magnesium cadmium zinc oxide (MgCd2Zn4O7) [Cm, #8], -1% biaxial strain in the (001) plane by DFT (PBEsol) -> lowest optical phonon frequency at Γ (imaginary shown as negative) 46.91 cm^-1
ordered FrRb0.5K1.5H3 [Cm, #8] by r2SCAN+rVV10 -> directional harmonic mean hole mass ⟨1/m_h*⟩⁻¹ 0.795 m0, energy of mixing ΔE_mix (reference states: FrK2H3 and FrRb2H3, both in space group P-3m1) 1.656 meV per atom